Formula, Space group, System, Method, Remark, E_surf [J m⁻²]
RhCoAl2(110) surface, P4/mmm, 8.3 Å film, WC, doubtful: it includes the strain energy of another functional's geometry, 2.22
ScGaN2(11-20) surface, P3m1, 5.0 Å film, DFT-PBEsol, -, 1.58
CdTe(110) surface, -, 9.2 Å film, PET-MAD-S 1.6 (machine-learned potential), -, 0.28
NiCu2(001) surface, I4/mmm, 15.8 Å film, DFT-PBEsol, -, 1.82
rock-salt InN, Fm-3m, "(001) surface, 18.6 Å film", WC, doubtful: it includes the strain energy of another functional's geometry, 0.93
FeNiB2(100) surface, Pmn21, 4.6 Å film, DFT-r2SCAN, doubtful, 3.17
Ta2AsP, P-6m2, "(11-20) surface, 10.0 Å film", PET-OMat-S (machine-learned potential), -, 2.04
MoRu(11-20) surface, P-6m2, 8.2 Å film, SevenNet-0 (machine-learned potential), -, 2.89